Formula	Space group	System	Functional	Remark	Computed direct gap Eg,dir [eV]
orthorhombic CsPbCl3	Pnma	on the lattice of CsPbBr3	PBE0@PBE	-	5.236
MgZnSiGeO6	R3	+3% biaxial strain in the (0001) plane, other dimensions held	DFT-r2SCAN	-	3.573
InGaTe2	I222	-1% biaxial strain in the (010) plane	DFT-PBE	doubtful: the gap is so narrow that the bands may be crossed or inverted	0.119
ordered W0.5Mo0.5Se2	-	atomically thin sheet, uniaxial ΔL/L0 = +0.75% along the in-plane direction orthogonal to a shortest lattice vector	DFT-PBEsol	-	1.538